{"compound": "LaSH", "space_group": "P-6m2, no. 187", "system": "under 9 GPa pressure", "method": "r²SCAN", "m_h* (harmonic average over directions) [mₑ]": 0.431}
{"compound": "diantimony trioxide (Sb2O3)", "space_group": "P21/m, no. 11", "system": "under 6 GPa pressure", "method": "rev-vdW-DF2", "remark": "doubtful", "m_h* (harmonic average over directions) [mₑ]": 2.189}
{"compound": "ordered Ba0.5Ca0.5SnO3", "space_group": "R32, no. 155", "method": "TASK", "m_h* (harmonic average over directions) [mₑ]": 1.826}
{"compound": "lithium carbodiimide (Li2CN2)", "space_group": "I4/mmm, no. 139", "system": "-1% (001) biaxial strain", "method": "LDA", "m_h* (harmonic average over directions) [mₑ]": 1.029, "elastic strain energy [meV atom⁻¹]": 0.869, "average in-plane stress (tensile positive) [GPa]": -0.773}
{"compound": "C8H10N2", "space_group": "P21/c, no. 14", "system": "under 6 GPa pressure", "method": "non-SCC DFTB+LJ (tight binding)", "m_h* (harmonic average over directions) [mₑ]": 2.616}
{"compound": "C4H10", "space_group": "P21/c", "method": "SCC-DFTB+LJ (tight binding)", "remark": "doubtful", "m_h* (harmonic average over directions) [mₑ]": 4.707}
{"compound": "SrLi4As2", "space_group": "R-3m, no. 166", "method": "WC", "m_h* (harmonic average over directions) [mₑ]": 0.338}
{"compound": "TaLi7O6", "space_group": "R3, no. 146", "system": "+1% (10-10) biaxial strain", "method": "LDA", "remark": "doubtful: the differences between the cells may be largely numerical noise or rounding", "m_h* (harmonic average over directions) [mₑ]": 1.203}